First-principles data

| Crystal | Symmetry | System | Method | Remark | Result |
|---|---|---|---|---|---|
| CH(CH2CH3)CH2CH2CH2CH2CH2 ring adsorbed on Ru(10-15) | - | - | r2SCAN+rVV10//rev-vdW-DF2 | the same calculation in rev-vdW-DF2 missed its lab check on binding energies | Gibbs adsorption energy within the harmonic approximation at 200 °C and 10 Pa -0.25 eV; Gibbs adsorption energy within the harmonic approximation at 300 °C and 10 Pa 0.02 eV; Gibbs adsorption energy within the harmonic approximation at 400 °C and 10 Pa 0.28 eV |
| In2O3 in its bulk form | Ia-3 | etch reaction 1/2 In2O3(s) + 3 HCl(g) + en(g) → InCl3(en)(g) + 1.5 H2O(g) (en = ethylenediamine) | RPBE//r2SCAN+rVV10 | only r2SCAN+rVV10 has a lab check's verdict; the last uptake includes an O atom's return to its site | overall energy of reaction per atom etched -2.41 eV |
| (110) surface of molybdenum with a 2×1 superstructure of oxygen in threefold hollows at half-monolayer coverage | - | surface O atom (bonded to 3 Mo, and to Al of the adsorbate; 0.2 Å above the adsorbate-free surface's top heavy atom) beside intact adsorbed AlMe2Cl, at a coverage of 0.89/nm² | RPBE ΔSCF on r2SCAN+rVV10 geometries | its lab check passed, but had no case like this; at best metastable, as a reacted form is lower | binding energy Eb of the oxygen 1s level with respect to the Fermi energy after calibration to one experimental line 530.99 eV |
| amorphous Ta2O5 surface with an OH density of 4.7 nm⁻² | - | reaction [C6H6N]* + MoCl5 → Cl* + [C6H6N]MoCl4 at a full inhibitor layer of aniline (bound by aniline + OH* → C6H6N* + H2O; 3.9 per nm²), less one molecule per cell,, supercell area 1.27 nm², p_gas = 10 Pa | transition-state theory on optB88-vdW//r2SCAN+rVV10 | not checked against measurements; an unconfirmed saddle; one patch of a glass that a learned potential made; the slab has a lower form; with estimated vibrations | log10 of the reaction probability per surface collision at 400 °C -1.8 |
| 4H-silicon carbide | - | complex of a N atom occupying a C lattice site and a vacancy on the Si sublattice (N_C–V_Si), 4H polytype, charge -3, on the Si site with 4 C at 1.88 to 1.89 Å and the C site with 4 Si at 1.88 to 1.90 Å, atom: C with 3 Si at 1.77 to 1.78 Å, 2.1 Å from the defect | r2SCAN meta-GGA | - | net Bader charge on C in the ground state -2.65 e; C Bader charge variation ΔQ with respect to the perfect lattice 0.08 e |
| amorphous In-Ga-Zn-O (In:Ga:Zn = 3:1:2) | - | O atom (bonded to 2 In and 2 Zn; 2.51 Å from the defect) at an O vacancy holding one H (charge -1; as H on metal; the missing O was bonded to 3 In and 1 Zn; nearest metals Zn at 1.7 Å, In at 2.1 Å, In at 2.4 Å, In at 2.5 Å and In at 3.5 Å) | LAK on r2SCAN geometries | such values missed their lab check; a learned potential made the glass; it may ionize in a larger cell; metals trap two of the electrons, and in HSE06 such forms are almost never as stable as charge +1 | NQCC C_Q for ¹⁷O -1.64 MHz |
| gas-phase reaction InEt3 + H2S → InEt2(SH) + C2H6 | - | - | PBE0-D3(BJ) | - | modulus of the imaginary harmonic frequency of the transition structure 983 cm-1; S-H distance of the breaking bond at the TS 1.561 Å; In-C distance of the breaking bond at the TS 2.368 Å; C-H distance of the forming bond at the TS 1.592 Å; In-S distance of the forming bond at the TS 2.750 Å |
| aluminum nitride (AlN) | P63mc | ordered alloy formed by replacing 1 out of every 8 N atoms with S, wurtzite, charge-neutral Al8N7S supercell, space group P3m1, (10-10)[-12-10] shear, other stress components relaxed | HSE06 on r2SCAN geometries | not checked against measurements; earlier instabilities weren't tested | ideal shear strength (estimated at the r2SCAN peak strain) 17.2 GPa |
| silver (Ag) | Fm-3m | Ag-site Ta at the (111) ISF | r2SCAN meta-GGA | - | Bader charge on Ta at the site closest to the fault plane 1.19 e; nearest-neighbor distance of Ta on the site nearest the fault plane 2.886 Å; Q_Bader(Ta), far from the fault 1.19 e; Ta nearest-neighbour distance far from the fault plane 2.887 Å; defect relaxation volume away from the fault, in the bulk-like region 0.0 Å^3 |
| diamond cubic silicon | Fd-3m | interstitial Zr (Zr_i), total spin moment of 2 μB in the +2 charge state and 3 μB in the +1 charge state | HSE06 hybrid DFT | the spin is unsure; from an extrapolated curve; such barriers missed their lab check, and real ones can be far lower | ΔEb for hole capture, q = +1 (classical, from potential energy curves along the configuration coordinate) 0.13 eV |
| HfAl2O5 (amorphous) | - | reaction Hf-O + HF → Hf-F + H-O of one molecule with one Hf-O bond, for one 2.29 Å Hf–O linkage taken as typical, its attacked Hf starting with 7 bonds to O and its outgoing O with 3 to Hf at 94° and 103° to the linkage, once the molecule has reacted | r2SCAN+rVV10 | a learned potential made the glass; other bonds change too; the molecule falls apart with no barrier | attacked-Hf Bader charge 2.65 e; Bader charge on the leaving O atom -1.32 e; Bader charge on the F atom of the molecule -0.84 e; AIM charge on the hydrogen atom being transferred 0.62 e |
| HfO2 (polar orthorhombic Pca2₁) doped with Sr on 3.12% of the cation sublattice and charge-balanced by vacancies on 1.56% of O sites | - | single-domain (001) epitaxial film at +3% in-plane biaxial strain, single Hf31SrO63 SQS, 1 ∥ long axis, 3 ∥ polarization defined relative to the fluorite phase | DFT-LDA | not checked against measurements | substrate-clamped piezoelectric constant d33,f in the out-of-plane direction -7.56 pm/V |
| PH2 on the Al/Co-terminated (110) surface of CoAl | - | - | optB88-vdW//rev-vdW-DF2 | the same calculation in rev-vdW-DF2 missed its lab check | ΔE_form (ref. PH3(g) and H2(g)) -1.93 eV |
| aqueous Ge-Si scission with F⁻ as the etching species (GeH(OH)2-SiH3 cluster for SiGe) | - | 1 M etchant, 3 more waters treated explicitly, associative channel | ωB97M-V/C-PCM//B3LYP-D4 | this method missed its lab check; the change with temperature is unreliable; ωB97M-V's barriers for Ge and SiGe are far above those from measured etch rates | lg(k/s⁻¹) per bond from Eyring theory at 80 °C and c(etchant) = 1 mol/L -6.7 |
| alpha-alumina | - | S atom occupying an O lattice site (S_O), total spin moment of 1 μB in the +1 charge state and 0 μB in the 0 charge state | DD-r2SCAN | one charge is never the lowest (negative U); such values missed their lab check | Eem for electron capture at q = +1 (vertical, if radiative) 6.08 eV; vertical photoionization energy for electron emission from charge state 0 8.65 eV; classical (Franck-Condon) emission energy for radiative hole capture at charge 0 1.50 eV; vertical photoionization energy for hole emission from charge state +1 4.07 eV |
| a-InGaZnO4 | - | O atom (bonded to 2 In and 1 Zn; to 2 In and 2 Zn without the defect; 1.79 Å from the defect) at an O vacancy (charge 0; the missing O was bonded to 3 In and 1 Ga; nearest metals In at 1.9 Å, In at 2.0 Å, In at 2.5 Å, Ga at 2.5 Å and Ga at 2.9 Å) | LAK on r2SCAN geometries | such values missed their lab check; a learned potential made the glass | NQCC C_Q for ¹⁷O 3.84 MHz |
| isolated Mo⁰–Re⁰ atom pair | - | lowest-lying state found, measured from the free-atom dissociation limit | scalar-relativistic ωB97M-V | not checked against measurements | interaction energy at a separation of 0.8 Å 632.4 eV; interaction energy at a separation of 0.9 Å 372.2 eV; interaction energy at a separation of 1 Å 220.5 eV |
| GeFBr → GeBr + F (gas phase) | - | - | ωB97M-V//ωB97X-D3(BJ) | not checked against measurements | bond dissociation energy at 0 K 5.37 eV |
| Nd-doped wurtzite AlN with Nd on 16.7% of cation sites | - | stress-free, Al40Nd8N48 SQS supercell, one configuration | r2SCAN+rVV10 | - | effective coordination of Al atoms 3.9; average length of bonds to Al 1.912 Å; effective coordination of Nd atoms 4.1; average length of bonds to Nd 2.293 Å; effective coordination of N atoms 3.5; average length of bonds to N 1.924 Å |
| the gas-phase ion-pair formation e⁻ + SnBrI2 → SnBrI⁺ + I⁻ + e⁻ | - | - | B2GP-PLYP-D3(BJ)//ωB97X-D3(BJ) | not checked against measurements | thermochemical onset at 0 K 7.03 eV |
| trimethylsilylated α-cristobalite SiO2(101) with 2.4 OSiMe3 and 2.4 OH per nm² | - | etch step (*O)Si(CH3)3 + FNO(g) → (*O)SiF(CH3)2 + CH3(NO)(g) (FNO replacing CH3), simulation cell with a 1.63 nm² cross-section parallel to the surface | ωB97M-V//r2SCAN+rVV10 with a CCSD(T) cluster correction | r2SCAN+rVV10 missed its lab check on barriers; a lower path may exist; a structure isn't fully relaxed | reverse activation energy from the adsorbed products 3.88 eV |
| V_N in a TiN(111)/m-HfO2(001)/TiN(111) stack | - | 1.1 angstrom beneath interface no. 1 within the electrode, bonding partners 6 Ti, 6.3×10¹³ per square centimetre | DFT (PBEsol) | one site in one model; not checked against measurements | defect formation energy for electrons exchanged with the electrode Fermi level, with respect to N2 molecules 3.58 eV |
| asymmetric 52.2° grain boundary (5 -11 3)/(-5 -9 7) (Σ31) in CsCl-type RhAl | - | - | r2SCAN + Landauer transport | this method missed its lab check on pure metals' clean boundaries; may depend on the cell's size; a form of nearly equal energy has another resistance; may not be converged | specific resistance 4.83 fΩ m²; R̄ (incident from (5 -11 3) grain) 67.8 %; R̄ (incident from (-5 -9 7) grain) 66.8 %; areal Landauer conductance 0.1393 ×10¹⁵ S/m² |
| breaking of the Ge–H bond in Ge(OH)3-H by aqueous HF2⁻ | - | 1 M etchant, 3 more waters treated explicitly, associative channel | ωB97M-V/SMD//B3LYP-D4 | this method missed its lab check | Gibbs free energy of the reactant complex relative to the separated reactants at 25 °C 12.7 kJ/mol; ΔG‡(TS1) vs. separated reactants (Ge–F formation, 25 °C) 33.2 kJ/mol; ΔG(separated reactants → intermediate adduct) at 25 °C 27.5 kJ/mol; ΔG(TS2, Ge–H cleavage + H transfer) vs. separated reactants at 25 °C 112.4 kJ/mol; Gibbs energy ΔG of the post-reactive complex relative to the reactants at infinite separation (25 °C) -33.2 kJ/mol |